Computed values

At the DFT-PBE level, a $\mathrm{Br_{Te}}$ center in palladium ditelluride (Pa$\bar{3}$, #205) (6.25% Br) shows a lattice constant a of 6.687 Å, a mean distance from the doped site to its 4 nearest neighbours of 2.932 Å and a change in volume per atom of -0.117 %. According to DFT-PBE, a $\mathrm{In_{Cd}}$ center (next to 6 Se) in ordered CdSe$_{0.75}$S$_{0.25}$ (Pm$\bar{3}$m, #221) (6.25% In) has a density of states within about 0.4 eV of the Fermi level of 0.083 states/eV per atom.